Calculated properties

Formula  Symmetry  Case  Functional  Shortest Mo–Ga bond length, q = +3 [Å]  Shortest Mo–Al bond length, q = +2 [Å]  Shortest Mo–Al bond length, q = +1 [Å]  Shortest Mo–Ga bond length, q = 0 [Å]
ordered Ga0.75Al0.25P  P-43m, No. 215  interstitial Mo atom (Mo_i), chemically ordered alloy  DD-RSH-CAM  2.64  2.56  2.55  2.52